ZnTiNb2O8(101) surface (#3) was studied in the study of adsorption in HSE06+D4 (starting from r2SCAN's structures), where its adsorption energy of OH by HSE06+D4 equals 0.58 eV.
Within r2SCAN+U, a (001)-oriented surface of brunogeierite (Fe2GeO4) is found to have an adsorption energy of H on an anion of -1.31 eV.
Within r²SCAN, La8NiZn7C8 (#8) is found to have a density of 5.97 g/cm³, an energy above competing phases of 43 meV/atom, a cohesive energy of 4.79 eV/atom and a states at Fermi level of 0.78 per eV per atom.
Within r²SCAN, FeSb3 (Im-3) is found to have a largest atomic moment of 1.70 μB, a magnetisation of 0.00 T, a size of the spin polarisation at Fermi level of 0.00 % and a lead of parallel spins over the best other order of -42 meV per magnetic atom.
Within r2SCAN+rVV10, PbSnTeSe (#160) is found to have a shear modulus of 26 GPa and a Young's modulus of 66 GPa.
SrAg2In5 (Immm) was studied in r²SCAN, where its volume equals 25.1 Å³ per atom.
Within HSE, beta-SnSe (Cmcm) is found to have a calculated least direct gap of 0.66 eV. Experiment gives SnSe (orthorhombic, Pnma) a smallest direct gap of 1.2 eV (300 K).
Within r2SCAN+D4, GeNb3Te6(010) surface (#62) is found to have a surface energy of 0.15 J/m².
Within r2SCANh, Rb4BiSb(IO3)10 (#5) is found to have a volume of 17.6 Å³ per atom.
Within r²SCAN, MnRh5Zn6(011) surface (#71) is found to have a surface energy of 1.85 J/m².
Within r²SCAN, Rb2GeTe3O12 (R-3m) is found to have a volume of 13.9 Å³ per atom.
Within r2SCAN+rVV10, LiPbInO4 (#95) is found to have a magnetic moment of 0.00 μB per atom.